Relaxed structures from a DFT study of Y on Hf's site next to interstitial Li in HfO2 (P21/c)

They can include metastable forms, forms that only their symmetry keeps from distorting, and reference structures, such as a clean host or a free molecule. Many lattices were held, and may come from another functional. Learned potentials proposed many of the starting structures, and made any amorphous part.

A supercell with the defect (47 Hf, 1 Li, 96 O and 1 Y atoms, charge +1, net moment 1 μB), relaxed in HSE06:
145
Lattice="-4.2489 10.3633 -5.2169 4.2489 10.3633 5.2169 11.0918 -5.1816 -5.2374" pbc="T T T"
Hf 7.746 5.401 -8.929
O 6.181 6.523 -7.965
O 6.66 3.847 -7.749
O 6.648 9.027 -7.719
O 8.485 0.854 -7.044
O 8.466 6.035 -7.015
O 3.371 6.056 -7.037
O 8.447 11.196 -7.017
Hf 5.084 4.963 -6.786
Hf 5.066 10.141 -6.733
Hf 7.316 2.363 -6.343
Hf 2.177 7.549 -6.306
Hf 7.303 7.561 -6.317
O 3.921 3.442 -6.063
O 9.034 3.444 -6.063
O 9.035 8.623 -6.053
O 9.038 -1.735 -6.047
O -1.207 8.642 -6.031
O 3.896 8.638 -6.02
O 10.871 -3.911 -5.35
O 5.742 1.246 -5.355
O 5.759 6.422 -5.375
O 10.842 1.252 -5.336
O 0.618 6.441 -5.324
O 10.849 6.444 -5.346
O 0.618 11.628 -5.343
O 5.732 11.613 -5.328
O 10.847 11.619 -5.348
O 6.227 3.908 -5.168
O 1.095 9.111 -5.122
O 6.219 9.094 -5.133
O 8.041 1.723 -4.442
O 2.934 6.884 -4.417
O 8.038 6.914 -4.368
O -2.17 12.114 -4.405
O 2.948 12.072 -4.449
O 8.047 12.094 -4.41
Hf 9.757 -2.388 -4.157
Hf 4.66 2.759 -4.197
Hf 9.762 2.8 -4.177
Hf 4.641 7.995 -4.151
Hf 9.776 13.17 -4.151
Hf -0.464 7.991 -4.141
Hf 9.774 7.999 -4.15
Hf -0.437 13.156 -4.145
Hf 4.648 13.177 -4.132
Hf 6.886 5.34 -3.811
Hf 6.883 0.204 -3.71
Hf 1.76 5.389 -3.688
Hf 11.988 5.41 -3.722
Hf 1.746 10.576 -3.709
Hf 6.857 10.575 -3.7
Hf 11.995 10.579 -3.717
Hf 6.874 15.764 -3.692
Hf 11.861 0.209 -3.65
O 8.641 4.317 -3.455
O 8.612 -0.862 -3.421
O 3.489 4.273 -3.447
O -1.624 9.516 -3.424
O 3.417 9.47 -3.418
O 8.591 9.502 -3.443
O 3.461 14.648 -3.397
O 8.6 14.688 -3.445
O 5.334 6.449 -2.808
O 5.309 1.33 -2.737
O 10.38 1.344 -2.711
O 0.214 6.518 -2.713
O 10.403 6.506 -2.73
O 0.183 11.698 -2.724
O 5.291 11.731 -2.726
O 10.435 11.699 -2.744
O 5.307 16.876 -2.718
O 5.864 3.82 -2.575
O 5.698 9.114 -2.584
O 5.783 -1.338 -2.509
O 10.951 3.817 -2.522
O 0.684 3.851 -2.493
O 0.668 9.027 -2.505
O 10.907 9.021 -2.529
O 0.643 14.206 -2.516
O 5.787 14.224 -2.512
O 2.519 0.91 -1.81
O 7.62 0.867 -1.816
O 7.678 5.943 -1.82
O 2.533 6.023 -1.766
O 12.709 6.047 -1.818
O 7.594 11.202 -1.808
O 2.482 11.251 -1.826
O 2.473 16.39 -1.781
Hf 4.334 4.933 -1.675
Hf 4.216 -0.222 -1.546
Hf 9.481 4.903 -1.538
Hf -0.893 4.96 -1.527
Hf 9.34 10.141 -1.549
Hf -0.891 10.151 -1.529
Hf 4.18 10.177 -1.541
Hf -0.897 15.341 -1.522
Hf 4.21 15.332 -1.526
Hf 1.342 2.399 -1.074
Hf 6.45 2.36 -1.097
Hf 11.577 2.355 -1.069
Hf 1.321 7.565 -1.096
Y 6.365 7.645 -1.07
Hf 11.552 7.57 -1.089
Hf 6.433 12.739 -1.107
Hf 1.319 12.751 -1.084
Hf 1.322 17.926 -1.081
O 13.288 3.446 -0.828
O 8.15 3.528 -0.832
O 3.047 3.559 -0.771
O 3.03 8.64 -0.798
O 8.282 8.598 -0.824
O 3.04 13.824 -0.802
O 4.71 6.331 -0.056
O 10.01 6.402 -0.118
O 4.866 11.653 -0.123
O 0.238 3.938 0.126
O 5.398 3.902 0.062
O 10.487 3.898 0.098
O 0.246 9.109 0.102
O 10.52 9.104 0.111
O 0.241 14.296 0.103
O 5.358 14.3 0.106
O 0.241 19.483 0.115
O 5.263 9.181 0.153
Li 3.004 5.468 0.292
O 2.034 6.891 0.829
O 12.299 6.906 0.792
O 2.066 12.09 0.799
O 7.184 12.079 0.775
O 2.059 17.286 0.814
O 7.19 6.864 0.863
Hf 3.772 8.042 1.118
Hf 8.896 7.979 1.072
Hf 3.79 13.173 1.075
Hf 6.007 5.395 1.531
Hf 5.997 10.607 1.531
O 2.617 4.381 1.751
O 2.6 9.514 1.816
O 7.712 9.493 1.787
O 2.627 14.686 1.799
O 4.423 6.535 2.512
O 4.44 11.71 2.503
O 4.912 9.047 2.737
Hf 3.351 10.165 3.707
